Relaxed structures from a DFT study of Si2H6 adsorbed on Ni/Si-terminated NiSi(111) precovered with 1.7 CH2CHCH2 per nm²

They can include metastable forms and reference structures, such as a clean host or a free molecule. Learned potentials proposed many of the starting structures, and made any amorphous part.

A slab (C6H16Ni42Si50), relaxed in rev-vdW-DF2 with the first 51 atoms held:
114
Lattice="12.2077 0 0 -3.6401 9.4845 0 0 0 27.5" pbc="T T F"
Si 10.925 0.632 6
Si 5.643 3.794 6
Si 0.36 6.955 6
Ni 10.224 2.833 6.214
Ni 4.942 5.995 6.214
Ni -0.341 9.156 6.214
Si 5.426 0.475 6.349
Si 0.144 3.637 6.349
Si 7.069 6.798 6.349
Si 1.746 1.488 6.425
Si 8.671 4.65 6.425
Si 3.389 7.811 6.425
Ni 3.874 2.291 6.56
Ni -1.409 5.453 6.56
Ni 5.516 8.614 6.56
Si 8.455 1.331 6.774
Si 3.172 4.492 6.774
Si -2.11 7.654 6.774
Ni 6.365 2.25 7.511
Ni 1.083 5.412 7.511
Ni 8.008 8.573 7.511
Ni -0.119 1.743 7.78
Ni 6.806 4.905 7.78
Ni 1.523 8.066 7.78
Si 9.998 2.662 8.517
Si 4.716 5.824 8.517
Si -0.567 8.985 8.517
Ni 2.372 1.702 8.731
Ni 9.297 4.863 8.731
Ni 4.015 8.025 8.731
Si 6.102 0.357 8.942
Si 4.499 2.505 8.866
Si 0.82 3.518 8.942
Si -0.783 5.667 8.866
Si 7.745 6.68 8.942
Si 6.142 8.828 8.866
Ni 8.229 1.16 9.077
Ni 2.947 4.321 9.077
Ni -2.336 7.483 9.077
Si 0.603 0.2 9.291
Si 7.528 3.361 9.291
Si 2.246 6.522 9.291
Ni 10.721 1.119 10.028
Ni 5.438 4.28 10.028
Ni 0.156 7.441 10.028
Ni 4.236 0.612 10.296
Ni -1.046 3.773 10.296
Ni 5.879 6.934 10.296
Si 2.147 1.531 11.033
Si 9.072 4.692 11.033
Si 3.789 7.854 11.033
Ni 6.721 0.586 11.231
Ni 1.447 3.746 11.257
Ni 8.348 6.89 11.261
Si 8.859 1.363 11.407
Si 3.59 4.52 11.414
Si -0.107 5.547 11.432
Si -1.717 7.665 11.424
Si 6.829 8.717 11.436
Si 5.189 2.38 11.469
Ni 0.417 0.018 11.588
Ni 7.326 3.172 11.579
Ni 2.039 6.338 11.593
Si -0.289 2.243 11.709
Si 1.375 8.559 11.727
Si 6.598 5.388 11.848
Ni 9.724 3.113 12.593
Ni 4.503 6.303 12.6
Ni -0.785 9.409 12.588
Ni 3.291 2.57 12.831
Ni -1.981 5.758 12.819
Ni 4.921 9.003 12.802
Si 6.543 0.328 13.642
Si 1.236 3.381 13.643
Si 8.246 6.623 13.624
Ni 5.774 2.55 13.697
Ni 0.465 5.595 13.652
Ni 7.543 8.868 13.654
Ni -0.531 1.898 13.837
Ni 1.222 8.143 13.863
Si 1.094 0.419 14.027
Si 7.895 3.533 13.997
Si 4.155 4.353 13.955
Si 2.568 6.32 13.982
Si -0.937 7.42 14.049
Si 9.61 1.095 14.09
Si 5.848 7.474 14.11
Si 4.171 0.913 14.25
Ni 6.316 5.196 14.195
Si -1.194 4.102 14.26
H 6.62 4.737 15.636
H 5.232 7.634 15.741
C 1.927 0.06 15.768
C 8.962 1.676 15.809
C 8.763 3.196 15.751
C -1.549 8.015 15.788
C 3.254 0.819 15.938
C 10.064 3.997 15.932
H -2.506 7.529 16.037
H 8.014 1.17 16.053
H 3.063 1.862 16.243
H 9.837 5.035 16.231
Si 5.769 6.14 16.22
H 1.208 0.386 16.541
H 8.031 3.513 16.519
H -0.798 7.698 16.536
H 9.712 1.392 16.57
H 3.884 0.351 16.715
H 10.695 3.554 16.724
H 6.871 6.681 17.082
H 3.615 3.988 17.155
H 2.717 6.258 17.265
Si 3.922 5.41 17.492
H 4.311 5.493 18.936

A slab (C6H16Ni42Si50), relaxed in rev-vdW-DF2 with the first 51 atoms held:
114
Lattice="12.2077 0 0 -3.6401 9.4845 0 0 0 27.5" pbc="T T F"
Si 10.925 0.632 6
Si 5.643 3.794 6
Si 0.36 6.955 6
Ni 10.224 2.833 6.214
Ni 4.942 5.995 6.214
Ni -0.341 9.156 6.214
Si 5.426 0.475 6.349
Si 0.144 3.637 6.349
Si 7.069 6.798 6.349
Si 1.746 1.488 6.425
Si 8.671 4.65 6.425
Si 3.389 7.811 6.425
Ni 3.874 2.291 6.56
Ni -1.409 5.453 6.56
Ni 5.516 8.614 6.56
Si 8.455 1.331 6.774
Si 3.172 4.492 6.774
Si -2.11 7.654 6.774
Ni 6.365 2.25 7.511
Ni 1.083 5.412 7.511
Ni 8.008 8.573 7.511
Ni -0.119 1.743 7.78
Ni 6.806 4.905 7.78
Ni 1.523 8.066 7.78
Si 9.998 2.662 8.517
Si 4.716 5.824 8.517
Si -0.567 8.985 8.517
Ni 2.372 1.702 8.731
Ni 9.297 4.863 8.731
Ni 4.015 8.025 8.731
Si 6.102 0.357 8.942
Si 4.499 2.505 8.866
Si 0.82 3.518 8.942
Si -0.783 5.667 8.866
Si 7.745 6.68 8.942
Si 6.142 8.828 8.866
Ni 8.229 1.16 9.077
Ni 2.947 4.321 9.077
Ni -2.336 7.483 9.077
Si 0.603 0.2 9.291
Si 7.528 3.361 9.291
Si 2.246 6.522 9.291
Ni 10.721 1.119 10.028
Ni 5.438 4.28 10.028
Ni 0.156 7.441 10.028
Ni 4.236 0.612 10.296
Ni -1.046 3.773 10.296
Ni 5.879 6.934 10.296
Si 2.147 1.531 11.033
Si 9.072 4.692 11.033
Si 3.789 7.854 11.033
Ni 6.718 0.582 11.238
Ni 8.355 6.892 11.248
Ni 1.442 3.744 11.272
Si 8.842 1.35 11.414
Si 3.593 4.509 11.431
Si -0.108 5.549 11.434
Si -1.712 7.659 11.42
Si 5.192 2.38 11.484
Si 6.826 8.711 11.454
Ni 0.415 0.013 11.584
Ni 7.315 3.207 11.615
Ni 2.045 6.333 11.592
Si -0.3 2.237 11.72
Si 6.601 5.406 11.749
Si 1.369 8.555 11.728
Ni 9.697 3.087 12.615
Ni 4.508 6.296 12.585
Ni -0.79 9.402 12.582
Ni 3.297 2.58 12.835
Ni -1.984 5.766 12.814
Ni 4.948 8.95 12.814
Ni 0.477 5.572 13.648
Si 8.247 6.709 13.612
Si 6.574 0.307 13.652
Ni 5.762 2.517 13.733
Si 1.226 3.355 13.656
Ni 7.496 8.852 13.674
Ni -0.551 1.881 13.845
Ni 6.388 5.067 13.924
Ni 1.247 8.119 13.863
Si 1.058 0.375 14.031
Si 4.23 4.349 14.013
Si 2.597 6.28 13.982
Si -0.917 7.405 14.041
Si 9.593 1.037 14.142
Si 7.872 3.325 14.082
Si 4.171 0.888 14.241
Si -1.222 4.097 14.261
Si 5.782 7.367 14.262
H 7.773 5.286 14.628
C 1.932 0.033 15.76
C 8.772 3.137 15.815
C -1.505 7.995 15.784
C 3.246 0.813 15.924
C 9.007 1.62 15.888
C 10.061 3.972 15.948
H -2.442 7.483 16.05
H 8.082 1.097 16.173
H 3.046 1.861 16.207
H 9.814 5.005 16.247
H 1.212 0.343 16.54
Si 5.208 7.253 16.549
H -0.738 7.702 16.524
H 9.791 1.358 16.622
H 8.045 3.46 16.584
H 3.875 0.365 16.713
H 10.715 3.554 16.734
H 4.499 5.973 16.876
H 4.306 8.382 16.956
H 8.118 6.294 17.401
H 7.85 8.692 17.611
Si 7.171 7.375 17.824
H 6.915 7.211 19.288

A slab (C6H16Ni42Si50), relaxed in rev-vdW-DF2 with the first 51 atoms held:
114
Lattice="12.2077 0 0 -3.6401 9.4845 0 0 0 27.5" pbc="T T F"
Si 10.925 0.632 6
Si 5.643 3.794 6
Si 0.36 6.955 6
Ni 10.224 2.833 6.214
Ni 4.942 5.995 6.214
Ni -0.341 9.156 6.214
Si 5.426 0.475 6.349
Si 0.144 3.637 6.349
Si 7.069 6.798 6.349
Si 1.746 1.488 6.425
Si 8.671 4.65 6.425
Si 3.389 7.811 6.425
Ni 3.874 2.291 6.56
Ni -1.409 5.453 6.56
Ni 5.516 8.614 6.56
Si 8.455 1.331 6.774
Si 3.172 4.492 6.774
Si -2.11 7.654 6.774
Ni 6.365 2.25 7.511
Ni 1.083 5.412 7.511
Ni 8.008 8.573 7.511
Ni -0.119 1.743 7.78
Ni 6.806 4.905 7.78
Ni 1.523 8.066 7.78
Si 9.998 2.662 8.517
Si 4.716 5.824 8.517
Si -0.567 8.985 8.517
Ni 2.372 1.702 8.731
Ni 9.297 4.863 8.731
Ni 4.015 8.025 8.731
Si 6.102 0.357 8.942
Si 4.499 2.505 8.866
Si 0.82 3.518 8.942
Si -0.783 5.667 8.866
Si 7.745 6.68 8.942
Si 6.142 8.828 8.866
Ni 8.229 1.16 9.077
Ni 2.947 4.321 9.077
Ni -2.336 7.483 9.077
Si 0.603 0.2 9.291
Si 7.528 3.361 9.291
Si 2.246 6.522 9.291
Ni 10.721 1.119 10.028
Ni 5.438 4.28 10.028
Ni 0.156 7.441 10.028
Ni 4.236 0.612 10.296
Ni -1.046 3.773 10.296
Ni 5.879 6.934 10.296
Si 2.147 1.531 11.033
Si 9.072 4.692 11.033
Si 3.789 7.854 11.033
Ni 1.44 3.725 11.238
Ni 8.364 6.904 11.23
Ni 6.73 0.581 11.269
Si 8.88 1.34 11.431
Si 5.176 2.384 11.424
Si 3.571 4.497 11.43
Si -1.714 7.662 11.423
Si -0.091 5.536 11.472
Si 6.841 8.697 11.496
Ni 0.403 0.019 11.597
Ni 7.323 3.164 11.577
Ni 2.062 6.338 11.574
Si 6.659 5.396 11.728
Si 1.351 8.558 11.713
Si -0.328 2.232 11.772
Ni 9.762 3.143 12.558
Ni 4.499 6.244 12.583
Ni -0.841 9.416 12.597
Ni 3.306 2.586 12.818
Ni -1.972 5.786 12.845
Ni 4.941 8.904 12.839
Ni 5.759 2.411 13.634
Si 1.302 3.387 13.631
Si 8.21 6.636 13.645
Si 6.521 0.194 13.652
Ni 0.608 5.679 13.683
Ni 7.435 8.868 13.731
Ni 1.108 8.198 13.841
Ni 6.531 4.953 13.861
Si 1.001 0.398 14.048
Si 9.501 1.189 14.03
Ni -0.586 1.957 13.951
Si 7.866 3.104 13.957
Si 4.365 4.246 14.031
Si 2.727 6.707 14.037
Si -1.012 4.162 14.145
Si -0.973 7.408 14.106
Si 5.833 7.226 14.238
Si 4.099 0.925 14.257
C 1.867 0.054 15.783
C 3.767 4.829 15.776
C 3.594 6.357 15.765
C -1.597 8.012 15.833
C 3.185 0.83 15.947
C 4.919 7.118 15.928
H 2.815 4.335 16.025
H -2.549 7.519 16.083
H 9.438 4.625 16.155
H 4.732 8.161 16.236
H 2.981 1.869 16.257
H 1.142 0.387 16.548
H 4.521 4.511 16.519
H 2.881 6.673 16.548
H -0.847 7.715 16.59
H 3.822 0.372 16.724
H 5.553 6.649 16.701
H 0.804 3.174 17.061
H 0.512 5.576 17.282
H 9.55 2.556 17.416
Si 9.922 4.003 17.432
Si 0.031 4.244 17.761
H 9.201 4.677 18.56
H 0.318 4.141 19.228

A slab (C6H16Ni42Si50), relaxed in rev-vdW-DF2 with the first 51 atoms held:
114
Lattice="12.2077 0 0 -3.6401 9.4845 0 0 0 27.5" pbc="T T F"
Si 10.925 0.632 6
Si 5.643 3.794 6
Si 0.36 6.955 6
Ni 10.224 2.833 6.214
Ni 4.942 5.995 6.214
Ni -0.341 9.156 6.214
Si 5.426 0.475 6.349
Si 0.144 3.637 6.349
Si 7.069 6.798 6.349
Si 1.746 1.488 6.425
Si 8.671 4.65 6.425
Si 3.389 7.811 6.425
Ni 3.874 2.291 6.56
Ni -1.409 5.453 6.56
Ni 5.516 8.614 6.56
Si 8.455 1.331 6.774
Si 3.172 4.492 6.774
Si -2.11 7.654 6.774
Ni 6.365 2.25 7.511
Ni 1.083 5.412 7.511
Ni 8.008 8.573 7.511
Ni -0.119 1.743 7.78
Ni 6.806 4.905 7.78
Ni 1.523 8.066 7.78
Si 9.998 2.662 8.517
Si 4.716 5.824 8.517
Si -0.567 8.985 8.517
Ni 2.372 1.702 8.731
Ni 9.297 4.863 8.731
Ni 4.015 8.025 8.731
Si 6.102 0.357 8.942
Si 4.499 2.505 8.866
Si 0.82 3.518 8.942
Si -0.783 5.667 8.866
Si 7.745 6.68 8.942
Si 6.142 8.828 8.866
Ni 8.229 1.16 9.077
Ni 2.947 4.321 9.077
Ni -2.336 7.483 9.077
Si 0.603 0.2 9.291
Si 7.528 3.361 9.291
Si 2.246 6.522 9.291
Ni 10.721 1.119 10.028
Ni 5.438 4.28 10.028
Ni 0.156 7.441 10.028
Ni 4.236 0.612 10.296
Ni -1.046 3.773 10.296
Ni 5.879 6.934 10.296
Si 2.147 1.531 11.033
Si 9.072 4.692 11.033
Si 3.789 7.854 11.033
Ni 6.712 0.567 11.245
Ni 1.436 3.743 11.239
Ni 8.369 6.906 11.271
Si 8.854 1.338 11.419
Si 3.56 4.511 11.415
Si -1.687 7.674 11.436
Si 6.817 8.711 11.433
Si 5.183 2.388 11.451
Si -0.092 5.541 11.485
Ni 0.402 0.009 11.59
Ni 7.342 3.175 11.578
Ni 2.032 6.367 11.613
Si -0.275 2.232 11.729
Si 6.626 5.399 11.72
Si 1.314 8.566 11.749
Ni 9.773 3.081 12.585
Ni 4.412 6.25 12.617
Ni -0.775 9.462 12.599
Ni 3.306 2.629 12.825
Ni -1.988 5.744 12.838
Ni 4.942 8.93 12.811
Si 6.613 0.4 13.601
Si 1.284 3.467 13.649
Ni 5.861 2.543 13.661
Ni 0.474 5.678 13.735
Si 8.15 6.527 13.655
Ni 7.394 8.739 13.651
Ni 6.376 5.053 13.846
Ni -0.407 1.798 13.864
Ni 1.099 8.232 13.925
Si 7.985 3.548 14.029
Si -1.059 7.511 14.022
Si -2.695 9.444 13.97
Si 9.638 1.084 14.051
Si 4.315 4.207 14.139
Si 2.582 6.484 14.081
Si -1.118 4.051 14.246
Si 4.16 1.054 14.262
Si 5.695 7.264 14.265
H 2.515 8.435 14.581
C 9.034 1.676 15.792
C 8.845 3.201 15.764
C 3.48 6.297 15.815
C 10.165 3.972 15.93
C 3.73 4.782 15.887
C 4.762 7.143 15.949
H 8.089 1.174 16.05
H 2.809 4.253 16.175
H 9.971 5.02 16.217
H 4.505 8.177 16.238
H 9.795 1.377 16.538
H 8.125 3.52 16.54
Si 3.821 0.973 16.606
H 4.519 4.527 16.618
H 2.75 6.612 16.583
H 10.794 3.519 16.716
H 5.415 6.737 16.742
H 1.107 2.694 16.85
H 0.575 9.111 17.139
H 0.709 0.321 17.157
H 4.755 1.964 17.241
Si 1.665 1.435 17.438
H 1.75 1.62 18.923

A slab (C6H16Ni42Si50), relaxed in rev-vdW-DF2 with the first 51 atoms held:
114
Lattice="12.2077 0 0 -3.6401 9.4845 0 0 0 27.5" pbc="T T F"
Si 10.925 0.632 6
Si 5.643 3.794 6
Si 0.36 6.955 6
Ni 10.224 2.833 6.214
Ni 4.942 5.995 6.214
Ni -0.341 9.156 6.214
Si 5.426 0.475 6.349
Si 0.144 3.637 6.349
Si 7.069 6.798 6.349
Si 1.746 1.488 6.425
Si 8.671 4.65 6.425
Si 3.389 7.811 6.425
Ni 3.874 2.291 6.56
Ni -1.409 5.453 6.56
Ni 5.516 8.614 6.56
Si 8.455 1.331 6.774
Si 3.172 4.492 6.774
Si -2.11 7.654 6.774
Ni 6.365 2.25 7.511
Ni 1.083 5.412 7.511
Ni 8.008 8.573 7.511
Ni -0.119 1.743 7.78
Ni 6.806 4.905 7.78
Ni 1.523 8.066 7.78
Si 9.998 2.662 8.517
Si 4.716 5.824 8.517
Si -0.567 8.985 8.517
Ni 2.372 1.702 8.731
Ni 9.297 4.863 8.731
Ni 4.015 8.025 8.731
Si 6.102 0.357 8.942
Si 4.499 2.505 8.866
Si 0.82 3.518 8.942
Si -0.783 5.667 8.866
Si 7.745 6.68 8.942
Si 6.142 8.828 8.866
Ni 8.229 1.16 9.077
Ni 2.947 4.321 9.077
Ni -2.336 7.483 9.077
Si 0.603 0.2 9.291
Si 7.528 3.361 9.291
Si 2.246 6.522 9.291
Ni 10.721 1.119 10.028
Ni 5.438 4.28 10.028
Ni 0.156 7.441 10.028
Ni 4.236 0.612 10.296
Ni -1.046 3.773 10.296
Ni 5.879 6.934 10.296
Si 2.147 1.531 11.033
Si 9.072 4.692 11.033
Si 3.789 7.854 11.033
Ni 6.714 0.572 11.237
Ni 8.37 6.894 11.238
Ni 1.441 3.746 11.265
Si 8.844 1.346 11.418
Si 3.595 4.496 11.42
Si -0.117 5.549 11.419
Si -1.704 7.675 11.434
Si 5.195 2.373 11.496
Si 6.826 8.7 11.461
Ni 0.412 0.016 11.571
Ni 7.322 3.182 11.601
Ni 2.036 6.311 11.552
Si -0.292 2.237 11.709
Si 6.614 5.396 11.755
Si 1.366 8.549 11.811
Ni 4.492 6.298 12.532
Ni 9.717 3.101 12.598
Ni -0.786 9.421 12.603
Ni 3.283 2.599 12.824
Ni -1.977 5.768 12.82
Ni 4.946 8.956 12.847
Si 6.559 0.349 13.63
Si 1.225 3.378 13.649
Ni 0.471 5.597 13.632
Si 8.223 6.553 13.629
Ni 5.779 2.555 13.741
Ni 7.506 8.85 13.667
Ni -0.554 1.902 13.835
Ni 6.347 5.109 13.926
Si 2.596 6.281 13.88
Si 1.037 0.388 13.998
Si 7.925 3.553 14.048
Si 4.223 4.354 14.02
Ni 1.259 8.171 14.024
Si 9.58 1.099 14.103
Si 5.912 7.317 14.118
Si -0.931 7.434 14.056
Si 4.12 0.982 14.27
Si -1.195 4.11 14.257
C 1.843 0.078 15.746
C 8.978 1.701 15.838
C 8.789 3.225 15.787
C -1.614 8.033 15.774
H 1.143 8.019 15.819
C 3.118 0.92 15.921
C 10.1 4.015 15.947
H 4.781 7.061 16.005
H -2.587 7.554 15.97
H 8.032 1.205 16.098
H 2.84 1.967 16.131
H 9.886 5.054 16.251
H 1.096 0.386 16.501
H 9.738 1.408 16.586
H 8.06 3.553 16.552
H -0.916 7.709 16.567
H 10.741 3.567 16.727
H 3.716 0.572 16.78
H 6.169 0.24 16.927
Si 2.041 8.316 17.028
Si 3.842 6.842 17.18
H 3.427 5.41 17.252
H 1.143 8.217 18.227
H 4.622 7.188 18.412

A slab (C6H16Ni42Si50), relaxed in rev-vdW-DF2 with the first 51 atoms held:
114
Lattice="12.2077 0 0 -3.6401 9.4845 0 0 0 27.5" pbc="T T F"
Si 10.925 0.632 6
Si 5.643 3.794 6
Si 0.36 6.955 6
Ni 10.224 2.833 6.214
Ni 4.942 5.995 6.214
Ni -0.341 9.156 6.214
Si 5.426 0.475 6.349
Si 0.144 3.637 6.349
Si 7.069 6.798 6.349
Si 1.746 1.488 6.425
Si 8.671 4.65 6.425
Si 3.389 7.811 6.425
Ni 3.874 2.291 6.56
Ni -1.409 5.453 6.56
Ni 5.516 8.614 6.56
Si 8.455 1.331 6.774
Si 3.172 4.492 6.774
Si -2.11 7.654 6.774
Ni 6.365 2.25 7.511
Ni 1.083 5.412 7.511
Ni 8.008 8.573 7.511
Ni -0.119 1.743 7.78
Ni 6.806 4.905 7.78
Ni 1.523 8.066 7.78
Si 9.998 2.662 8.517
Si 4.716 5.824 8.517
Si -0.567 8.985 8.517
Ni 2.372 1.702 8.731
Ni 9.297 4.863 8.731
Ni 4.015 8.025 8.731
Si 6.102 0.357 8.942
Si 4.499 2.505 8.866
Si 0.82 3.518 8.942
Si -0.783 5.667 8.866
Si 7.745 6.68 8.942
Si 6.142 8.828 8.866
Ni 8.229 1.16 9.077
Ni 2.947 4.321 9.077
Ni -2.336 7.483 9.077
Si 0.603 0.2 9.291
Si 7.528 3.361 9.291
Si 2.246 6.522 9.291
Ni 10.721 1.119 10.028
Ni 5.438 4.28 10.028
Ni 0.156 7.441 10.028
Ni 4.236 0.612 10.296
Ni -1.046 3.773 10.296
Ni 5.879 6.934 10.296
Si 2.147 1.531 11.033
Si 9.072 4.692 11.033
Si 3.789 7.854 11.033
Ni 6.722 0.581 11.229
Ni 8.364 6.887 11.24
Ni 1.447 3.743 11.267
Si 8.851 1.338 11.426
Si 3.597 4.503 11.43
Si -0.109 5.545 11.424
Si -1.712 7.66 11.43
Si 5.199 2.375 11.496
Si 6.833 8.697 11.475
Ni 0.419 0.015 11.575
Ni 7.328 3.18 11.597
Ni 2.038 6.325 11.572
Si -0.29 2.236 11.713
Si 1.376 8.558 11.727
Si 6.598 5.393 11.773
Ni 9.725 3.094 12.596
Ni 4.483 6.306 12.559
Ni -0.786 9.406 12.584
Ni 3.298 2.583 12.839
Ni -1.98 5.749 12.82
Ni 4.952 8.944 12.851
Si 6.563 0.312 13.64
Ni 0.475 5.577 13.632
Si 8.222 6.55 13.635
Ni 5.794 2.546 13.729
Si 1.239 3.359 13.652
Ni 7.53 8.84 13.686
Ni -0.534 1.878 13.84
Si 2.585 6.279 13.936
Ni 1.24 8.119 13.86
Si 1.083 0.385 14.037
Si 7.928 3.562 14.046
Si 4.22 4.351 14.024
Ni 6.34 5.121 13.953
Si -0.923 7.408 14.036
Si 9.594 1.086 14.104
Si 4.187 0.906 14.239
Si 5.907 7.327 14.171
Si -1.183 4.088 14.256
C 1.948 0.038 15.766
C 8.965 1.69 15.829
C 8.793 3.216 15.781
C -1.524 7.994 15.781
C 3.274 0.798 15.929
C 10.112 3.992 15.947
H 4.323 7.355 16.01
H -2.478 7.504 16.03
H 8.01 1.2 16.074
H 3.089 1.84 16.24
H 9.908 5.03 16.258
H 1.236 0.36 16.548
H 8.068 3.55 16.545
H -0.772 7.676 16.527
H 9.71 1.387 16.588
H 3.909 0.327 16.701
H 10.749 3.533 16.724
H 0.766 5.67 16.943
H 2.782 4.321 17.102
H 2.588 8.691 17.093
Si 3.432 7.463 17.226
Si 2.101 5.556 17.601
H 4.347 7.648 18.398
H 1.891 5.411 19.076

A slab (C6H16Ni42Si50), relaxed in rev-vdW-DF2 with the first 51 atoms held:
114
Lattice="12.2077 0 0 -3.6401 9.4845 0 0 0 30" pbc="T T F"
Si 10.925 0.632 6
Si 5.643 3.794 6
Si 0.36 6.955 6
Ni 10.224 2.833 6.214
Ni 4.942 5.995 6.214
Ni -0.341 9.156 6.214
Si 5.426 0.475 6.349
Si 0.144 3.637 6.349
Si 7.069 6.798 6.349
Si 1.746 1.488 6.425
Si 8.671 4.65 6.425
Si 3.389 7.811 6.425
Ni 3.874 2.291 6.56
Ni -1.409 5.453 6.56
Ni 5.516 8.614 6.56
Si 8.455 1.331 6.774
Si 3.172 4.492 6.774
Si -2.11 7.654 6.774
Ni 6.365 2.25 7.511
Ni 1.083 5.412 7.511
Ni 8.008 8.573 7.511
Ni -0.119 1.743 7.78
Ni 6.806 4.905 7.78
Ni 1.523 8.066 7.78
Si 9.998 2.662 8.517
Si 4.716 5.824 8.517
Si -0.567 8.985 8.517
Ni 2.372 1.702 8.731
Ni 9.297 4.863 8.731
Ni 4.015 8.025 8.731
Si 6.102 0.357 8.942
Si 4.499 2.505 8.866
Si 0.82 3.518 8.942
Si -0.783 5.667 8.866
Si 7.745 6.68 8.942
Si 6.142 8.828 8.866
Ni 8.229 1.16 9.077
Ni 2.947 4.321 9.077
Ni -2.336 7.483 9.077
Si 0.603 0.2 9.291
Si 7.528 3.361 9.291
Si 2.246 6.522 9.291
Ni 10.721 1.119 10.028
Ni 5.438 4.28 10.028
Ni 0.156 7.441 10.028
Ni 4.236 0.612 10.296
Ni -1.046 3.773 10.296
Ni 5.879 6.934 10.296
Si 2.147 1.531 11.033
Si 9.072 4.692 11.033
Si 3.789 7.854 11.033
Ni 6.723 0.561 11.232
Ni 1.439 3.744 11.23
Ni 8.372 6.904 11.265
Si 8.852 1.337 11.428
Si 3.569 4.499 11.427
Si -1.688 7.665 11.427
Si 6.816 8.707 11.427
Si 5.19 2.37 11.482
Si -0.085 5.537 11.495
Ni 0.397 0.004 11.579
Ni 7.343 3.176 11.574
Ni 2.045 6.342 11.596
Si -0.266 2.235 11.728
Si 6.634 5.397 11.714
Si 1.314 8.557 11.777
Ni 9.779 3.083 12.583
Ni 4.441 6.256 12.597
Ni -0.798 9.465 12.554
Ni -1.985 5.745 12.839
Ni 4.943 8.914 12.821
Ni 3.309 2.622 12.857
Si 6.574 0.239 13.625
Si 1.281 3.48 13.644
Ni 7.4 8.741 13.637
Ni 5.887 2.523 13.691
Ni 0.506 5.712 13.73
Si 8.166 6.527 13.654
Ni 6.392 5.045 13.843
Ni -0.392 1.793 13.862
Si 9.644 1.089 14.031
Si 8.009 3.551 14.038
Si 2.642 6.727 14.045
Si -1.065 7.517 14.028
Ni 1.057 8.29 13.958
Si -2.695 9.429 13.962
Si 4.312 4.253 14.102
Si 4.257 1.008 14.197
Si -1.092 4.064 14.236
Si 5.74 7.256 14.259
C 9.041 1.672 15.777
C 8.876 3.2 15.765
C 3.688 4.856 15.829
C 3.507 6.381 15.78
C 10.205 3.957 15.926
C 4.82 7.164 15.945
H 8.085 1.183 16.02
H 2.74 4.358 16.079
H 10.021 5.001 16.233
H 4.61 8.203 16.249
H 9.79 1.348 16.523
H 2.779 6.711 16.543
H 8.167 3.523 16.55
H 4.439 4.559 16.583
H 10.839 3.488 16.699
H 5.455 6.712 16.727
H 8.281 6.488 17.363
Si 8.01 6.376 18.831
H 6.847 5.454 19.016
H 7.63 7.724 19.348
H 10.242 4.19 19.444
H -1.145 6.453 19.733
Si 9.895 5.55 19.953
H 9.627 5.456 21.418

A slab (C6H16Ni42Si50), relaxed in rev-vdW-DF2 with the first 51 atoms held:
114
Lattice="12.2077 0 0 -3.6401 9.4845 0 0 0 30" pbc="T T F"
Si 10.925 0.632 6
Si 5.643 3.794 6
Si 0.36 6.955 6
Ni 10.224 2.833 6.214
Ni 4.942 5.995 6.214
Ni -0.341 9.156 6.214
Si 5.426 0.475 6.349
Si 0.144 3.637 6.349
Si 7.069 6.798 6.349
Si 1.746 1.488 6.425
Si 8.671 4.65 6.425
Si 3.389 7.811 6.425
Ni 3.874 2.291 6.56
Ni -1.409 5.453 6.56
Ni 5.516 8.614 6.56
Si 8.455 1.331 6.774
Si 3.172 4.492 6.774
Si -2.11 7.654 6.774
Ni 6.365 2.25 7.511
Ni 1.083 5.412 7.511
Ni 8.008 8.573 7.511
Ni -0.119 1.743 7.78
Ni 6.806 4.905 7.78
Ni 1.523 8.066 7.78
Si 9.998 2.662 8.517
Si 4.716 5.824 8.517
Si -0.567 8.985 8.517
Ni 2.372 1.702 8.731
Ni 9.297 4.863 8.731
Ni 4.015 8.025 8.731
Si 6.102 0.357 8.942
Si 4.499 2.505 8.866
Si 0.82 3.518 8.942
Si -0.783 5.667 8.866
Si 7.745 6.68 8.942
Si 6.142 8.828 8.866
Ni 8.229 1.16 9.077
Ni 2.947 4.321 9.077
Ni -2.336 7.483 9.077
Si 0.603 0.2 9.291
Si 7.528 3.361 9.291
Si 2.246 6.522 9.291
Ni 10.721 1.119 10.028
Ni 5.438 4.28 10.028
Ni 0.156 7.441 10.028
Ni 4.236 0.612 10.296
Ni -1.046 3.773 10.296
Ni 5.879 6.934 10.296
Si 2.147 1.531 11.033
Si 9.072 4.692 11.033
Si 3.789 7.854 11.033
Ni 6.723 0.584 11.223
Ni 8.363 6.889 11.238
Ni 1.447 3.747 11.268
Si 8.851 1.334 11.423
Si 3.597 4.504 11.427
Si -0.108 5.549 11.423
Si -1.712 7.657 11.429
Si 5.197 2.376 11.493
Si 6.831 8.695 11.476
Ni 0.42 0.011 11.576
Ni 7.331 3.175 11.596
Ni 2.042 6.328 11.581
Si -0.288 2.237 11.709
Si 1.381 8.561 11.728
Si 6.601 5.392 11.777
Ni 4.493 6.303 12.549
Ni 9.727 3.087 12.594
Ni -0.776 9.404 12.577
Ni 3.302 2.581 12.843
Ni -1.979 5.747 12.821
Ni 4.952 8.942 12.853
Si 6.573 0.326 13.64
Ni 0.478 5.567 13.636
Si 8.217 6.548 13.628
Ni 5.793 2.551 13.732
Si 1.24 3.352 13.652
Ni 7.536 8.84 13.685
Ni -0.531 1.875 13.835
Ni 1.271 8.106 13.859
Si 1.093 0.388 14.035
Si 7.922 3.553 14.044
Si 4.225 4.356 14.029
Ni 6.345 5.129 13.961
Si 2.589 6.243 13.969
Si -0.902 7.408 14.024
Si 9.596 1.083 14.096
Si 4.198 0.897 14.237
Si 5.904 7.335 14.189
Si -1.187 4.088 14.258
C 1.955 0.029 15.764
C 8.976 1.683 15.825
C 8.789 3.206 15.779
C -1.519 7.986 15.766
C 3.284 0.786 15.926
C 10.101 3.993 15.944
H -2.474 7.494 16.006
H 8.032 1.179 16.081
H 3.1 1.829 16.235
H 9.885 5.033 16.244
H 8.063 3.532 16.545
H -0.77 7.66 16.512
H 1.247 0.346 16.551
H 9.733 1.39 16.576
H 3.918 0.313 16.697
H 10.736 3.547 16.729
H 4.527 3.161 18.175
H 2.848 0.086 19.34
Si 4.263 2.936 19.629
H 1.602 9.392 19.645
H 3.023 3.676 20.007
Si 4.02 0.65 20.078
H 5.406 3.497 20.409
H 3.815 0.415 21.538
